compound & space group & theory & energy above hull [meV/atom] & cohesive energy [eV/atom] & density [g/cm³] \\
\hline
C$_5$H$_4$N$_2$O$_2$ & Pnma & r2SCAN+rVV10 & 244 & 5.15 & 1.65 \\